Computed values

hexagonal Sn4Hf5 (space group P6_3/mcm, #193), point defect Sb_Sn (8-fold site), 1 in every 16 substituted
functional: r2SCAN
DOS within ~0.4 eV of E_F: 0.456 states/eV per atom

Ca3MgS4 (space group Cmmm)
functional: r2SCAN
enthalpy of formation: -2.2 eV atom⁻¹

orthorhombic PdBaS2 (space group Cmcm, #63)
functional: AM05
atomic volume: 25 Å³ per atom

tetragonal ZnSr2O2I2 (space group I4/mmm, #139)
functional: MACE-MPA-0+D3(BJ) (machine-learned potential)
remark: without LO-TO splitting
highest-frequency Γ mode without LO–TO splitting: 450 cm-1

ZrCd (space group P4/nmm), (101) surface, 8.7 Å film
functional: r2SCAN
average distance from each atom to its closest neighbor: 3.039 Å
height difference between the highest and lowest nuclei in the film: 7.429 Å
shortest nearest-neighbor distance: 2.967 Å

monoclinic Zr2Hf2S7Te (space group Pm, #6), point defect Ta_Zr (next to 4 S and 2 Te), 1 in every 4 substituted
functional: rVV10
DOS within ~0.4 eV of E_F: 0.283 states/eV per atom

(100) tetragonal MgBa2S2I2 surface (space group I4/mmm, #139), 12.4 Å thick layer
functional: HSE06
average distance from each atom to its closest neighbor: 2.902 Å
height difference between the highest and lowest nuclei in the film: 10.27 Å
shortest nearest-neighbor distance: 2.425 Å

trigonal Pt5Se8Te2 (space group P3m1, #156)
functional: PBEsol
DOS within ~0.4 eV of E_F: 0.327 states/eV per atom

monoclinic Mn2Ba2As2O (space group C2/m, #12), point defect S_O, 1 in every 4 substituted
functional: r2SCAN
total spin magnetic moment of the cell: 0.000 μ_B
largest on-site spin moment: 3.970 μ_B

monoclinic W2Zr13Hf3P18 (space group C2, #5), far configuration
functional: HSE06
remark: doubtful: it includes the strain energy of another functional's geometry
pair interaction energy E_int (negative values indicate attraction): 0.222 eV

cubic OsLiBa2O6 (space group Fm-3m, #225)
functional: LDA
DOS within ~0.4 eV of E_F: 0.484 states/eV per atom

Na2AgBi3ZrS8 (space group C2/m)
functional: HSE06
calculated density: 5.145 g/cc
average distance from each atom to its closest neighbor: 2.712 Å
cell parameter a: 13.72 Å
unit cell dimension b: 7.967 Å
c: 8.103 Å
conventional-cell β: 124.7 degrees